When a C atom (in C12H33N4Zr; bonded to 2 H, N and C; one of 4 alike) of reacted Zr(NEtMe)4 (turned into C12H33N4Zr (with H from the slab, on Ga and O)) on InGaZnO4 (amorphous, 6.9 surface OH per nm²) (surface concentration Γ = 0.43 nm⁻²) is calculated with r2SCAN ΔSCF on r2SCAN+rVV10 geometries (remark: not checked against measurements; one small patch, and a learned potential made the glass; the surface is metastable, as it has a lower form; other products may be lower), the C 1s CLS relative to the free Zr(NEtMe)4 molecule, C bound to 2 H, N and C is -0.51 eV, the initial-state part of the C 1s shift (relative to C bonded to 2 H, N and C in gaseous Zr(NEtMe)4) is 0.24 eV and the final-state (screening) part of the C 1s shift (relative to C bonded to 2 H, N and C in gaseous Zr(NEtMe)4) is -0.75 eV.
We ran DFT (r2SCAN) on a Ga atom (bonded to 4 O; 3.98 Å from the defect) at interstitial H (charge -1; as a hydroxyl; nearest metals Ga at 2.3 Å, Ga at 2.4 Å, Ga at 2.4 Å, Zn at 2.7 Å and Ga at 3.1 Å) in amorphous Ga-Zn oxide (Ga:Zn = 5:1) (remark: such values missed their lab check; a learned potential made the glass; metals trap two of the electrons; includes a lasting rearrangement of the glass; the sign means little, as η is near 1) and found that its ⁷¹Ga quadrupole coupling constant (C_Q) is 16.1 MHz and its quadrupolar asymmetry is 0.93.
When an O atom (bonded to 2 Ga and 1 Zn; 2.53 Å from the defect) at an O vacancy holding one H (charge -1; as H on metal; the missing O was bonded to 1 In, 1 Ga and 2 Zn; nearest metals In at 1.6 Å, Ga at 1.6 Å, Zn at 2.5 Å, Ga at 2.9 Å and Zn at 2.9 Å) in amorphous In-Ga-Zn oxide (In:Ga:Zn = 1:1:2) is calculated with HSE06 on r2SCAN geometries (remark: such values missed their lab check; a learned potential made the glass; metals trap two of the electrons, and in HSE06 such forms are almost never as stable as charge +1), the ¹⁷O quadrupolar coupling constant C_Q is 3.32 MHz.
We ran r2SCAN+rVV10 on rescaled PBEsol geometries on the open ledge with line direction [11-2] on the (111)-oriented surface of NiSi2 (nickel disilicide) (fluorite structure, unreconstructed, full Si-Ni-Si trilayer termination, single-layer step on vicinal (375), terrace width 9.5 Å, most stable edge in PBEsol at midpoint chemical potentials, lowest-coordinated edge atom 5-fold Si, 1 excess Si per period relative to bulk and terraces) (remark: this method missed its lab check) and found that its step energy per repeat unit at the midpoint of the pure-element chemical potential limits is 1266 meV, its step line energy at the midpoint of the chemical potential range bounded by the pure elements is 192.2 meV/Å, its step formation energy per period in the Ni-rich limit (μ_Ni of pure Ni) is 1537 meV and its step formation energy per period in the Si-rich limit (μ_Si of pure Si) is 994 meV.
We ran r2SCAN+rVV10 on polar Pca2₁ Hf0.5Zr0.5O2 containing Sr on 6.25% of cation sites together with compensating O-site vacancies on 3.12% of O sites (Hf15Zr15Sr2O62 SQS (one configuration), (111) film strained biaxially by -2%, collective polarization reversal, anions crossing the cation planes, Pbcm-mediated) (remark: this method missed its lab check; real films switch at far lower fields) and found that its forward-switching intrinsic Ec, from the steepest gradient of the energy–polarization path is 15.3 MV/cm and its Ec,int from the path's maximum slope, backward direction is 17.8 MV/cm.
We ran RPBE//r2SCAN+rVV10 on the reaction Ni(CO)4 → Ni(CO)3* + CO* (dissociative adsorption) on bare Ta(110) facet (A = 1.23 nm² per surface cell) (remark: not checked against measurements) and found that its ΔE_ads before reaction (negative if bound) is -4.08 eV, its reaction energy relative to the separated reactants is -3.94 eV and its reaction energy ΔE, separated reactants → product, at the most favorable site found is -5.05 eV.
When a single Pt adatom on Si(100)-(2×1), with one H on each dimer atom is calculated with HSE06+D3(BJ)//r2SCAN+rVV10 (remark: the same calculation in r2SCAN+rVV10 missed its lab check on metal adatoms; the adatom is metastable, as it's lower once it enters or rearranges the surface), the E_ads (vs. isolated atom, negative = bound) is -4.691 eV.
We ran DFT (r2SCAN) on Sn on In's site near the interface of amorphous Al2O3 on amorphous In3GaZn2O8 (6.6 Å into the amorphous In3GaZn2O8 from interface 1, at a site bonded to 6 O) (remark: one site in one model; shallow levels aren't counted) and found that its stable charge state q for any EF in the a-In3GaZn2O8 gap is 1 e.
We ran rev-vdW-DF2 on the decomposition of CH3CCH2* into CH2CCH2* and H* over the Mo/Si-terminated (110) facet of MoSi2 in its tetragonal phase and found that its carbon-hydrogen distance in the activated complex (bond being broken) is 1.69 Å, its magnitude of the imaginary frequency at the transition state in the rigid-slab approximation is 693 1/cm, its net Bader charge of the adsorbate at the transition state is -1.64 e and its ZPVE correction to the forward barrier height is -0.10 eV.
We ran rev-vdW-DF2 on an ordered monolayer of the sulfonic acid C6H6O3S (R-SO3H → RSO3* + ½ H2, R = phenyl) on unmodified TiN (100) surface (remark: this kind of calculation missed its lab check) and found that its molecular areal density of lowest energy per molecule (candidates 3.2, 3.74 and 4.48) is 3.20 molecules/nm².
We ran B2GP-PLYP-D3(BJ)//ωB97X-D3(BJ) on the gas-phase dissociative electron attachment e⁻ + GaCl2(hmds) → GaCl(hmds)⁻ + Cl (hmds: bis(trimethylsilyl)amido) (remark: not checked against measurements) and found that its thermodynamic threshold (T = 0 K) is 1.73 eV.
When a Ga dangling bond (backed by two As and one O) with added OH near the interface of Al2O3 on Ga-terminated GaAs(001) (0.7 Å into the GaAs from interface 1, the upper cation-terminated (001) face of GaAs against Al2O3) is calculated with HISS (remark: one site in one model; shallow levels aren't counted; a lower structure may be missing; the passivant also bonds to other atoms; its depth differs with its charge), the stable charge state q for EF anywhere in the GaAs band gap is 0.00 e.
When an O atom (neighbours Ga at 1.82 Å (which has 4 O), In at 2.08 Å (4 O), In at 2.17 Å (5 O); 2.42 Å from the defect) at an O vacancy (charge +2; the missing O was bonded to 3 In and 1 Ga; nearest metals Ga at 2.2 Å, In at 2.3 Å, In at 2.8 Å and Ga at 3.9 Å) in a-InGaZnO (In:Ga:Zn = 10:1:1) is calculated with r2SCAN with half a core hole (remark: such values missed their lab check; a learned potential made the glass; includes a lasting rearrangement of the glass), the O K-edge XAS onset shift vs. the same atom in the defect-free structure is -0.15 eV and the shift in the center of gravity of the O K-edge absorption relative to the same atom without the defect is -0.28 eV.
When the etch step (*Ge)(*GeF)(*Si)SiF → the surface without it + SiF2(g) (SiF2 leaving, with its neighbour's F; once the site has reacted with 1 F2) on bare Si0.5Ge0.5(100), with buckled dimers (p(2×2)) (1.22 nm² cell) is calculated with RPBE//r2SCAN+rVV10 (remark: r2SCAN+rVV10 missed its lab check on barriers; for the first to leave a perfect terrace; it's only for a move to another site; one random arrangement of the alloy; the saddle may be that of another motion), the forward barrier height ΔE‡ is 2.35 eV, the activation energy Ea of the reverse reaction from an intermediate is 0.88 eV and the maximum energy increase from any state to any later state along the reaction path, counting desorption is 2.35 eV.
We ran optB86b-vdW on a parallel bilayer of Sb2Te3 in AbCaB AbCaB stacking (atomic planes listed from the bottom, A/B/C for anions and a/b/c for cations) (remark: not checked against measurements; sensitive to the choice of valence shells) and found that its energy relative to AbCaB CaBcA stacking is 47.77 meV per unit cell and its van der Waals gap (distance between facing atomic planes) is 3.057 Å.
We ran hybrid DFT (HSE06) on a Zr dopant on a Mg site in ordered Mg0.5Zn0.5Se [P-4m2, No. 115] (alloy with ordered site occupancies) and found that its most positive stable charge is 2 e and its lowest thermodynamically stable charge state is 0.00 e.
We ran ωB97X-D3(BJ) on the gas-phase oxidative addition NbHCp2 + H2O → NbH2Cp2(OH) and found that its Nb Hirshfeld charge (first reactant) is 0.39 e, its internuclear distance of the reacting O–H bond in the second reactant is 0.96 Å, its Mayer bond order of the reacting O-H bond in the second reactant is 1.00 and its net atomic charge of O in the second reactant from Hirshfeld analysis is -0.33 e.
We ran hybrid DFT (HSE06) on single hydrogen atom at an oxygen vacancy site in amorphous In-Si-Zn oxide, cation ratio In:Si:Zn = 3:1:2 (remark: a learned potential made the glass; not checked against measurements) and found that its inter-site standard deviation of the lowest single-step barrier, metal-bound H to hydroxyl, charge +1 is 0.31 eV and its standard deviation over sites of the lowest single-hop migration barrier for H moving between metal atoms, charge state +1 is 0.58 eV.
We ran hybrid DFT (HSE06) on interstitial Si near the interface of HfO2/SiO2 on Si(001) (2.6 Å into the amorphous SiO2 from interface 1, the upper (001) face of Si against SiO2, bonded to 2 O at charge +2, bonded to 1 O + 2 Si at charge -2, Fermi level at the VBM of Si, against Si) (remark: one site in one model; includes a wider rearrangement of the stack; the defect moves or rebonds away from this site; not checked against measurements) and found that its E_f (q = 0) is 1.97 eV and its E_f (q = -1) is 3.25 eV.
When the reaction Ru(C6H6)(chd)* + O* → Ru(cyclo[CH2CHCHCHCHCH])(C6H6)* + OH* on Ru(0001) (chd: 1,3-cyclohexadiene) is calculated with harmonic transition-state theory on optB88-vdW//rev-vdW-DF2 (remark: the same calculation in rev-vdW-DF2 missed its lab check on barriers; an adsorbate's ring lies on the surface, and has nearly left its metal), the common logarithm of the rate constant of the back reaction in s⁻¹ per site, at 300 °C and unit coverages is -17.4.
When the second transition state in the aqueous cleavage of the B-O bond of B(OH)2-OSi(OH)3 (a cluster model of borosilicate glass) by H3PO4 (4 further explicit waters, etchant at 1 mol/L, associative path; at this point: H transfer) is calculated with B3LYP-D4/C-PCM, the B–O distance to the leaving group is 1.548 Å and the magnitude of the imaginary frequency ν‡ is 552 1/cm.
We ran r2SCAN on HSE06 geometries on a Rh dopant on a Si site in β-silicon nitride (charge -1, spin 1, about C1 symmetry, nucleus: N with 2 Si at 1.65 to 1.66 Å and 1 Rh at 2.05 Å, 2.05 Å from the atom with the most spin) and found that its e²Qq/h (¹⁴N) is -1.59 MHz and its local spin population from Voronoi analysis is 0.182 electrons.
We ran optB86b-vdW on a parallel MoSi2N4 bilayer halfway between AbBcBbA BcCaCcB and AbBcBbA CaAbAaC stacking (εxx = εyy = +2%, atomic planes listed from the bottom, A/B/C for anions and a/b/c for cations) (remark: not checked against measurements) and found that its energy relative to AbBcBbA BcCaCcB stacking is 13.72 meV per unit cell and its van der Waals gap (distance between facing atomic planes) is 3.069 Å.
We ran hybrid DFT (HSE06) on interstitial oxygen near the SiO2/Si(110) heterointerface (4.8 Å into a-SiO2 from interface 1, 2 Si neighbours at q = 0, 2 Si neighbours at q = -2, EF = E_VBM(Si), vs. O2 molecules) (remark: one site in one model; the defect moves or rebonds away from this site; not converged with the cell's size; its depth differs with its charge; not checked against measurements) and found that its E_f (q = -2) is 1.45 eV.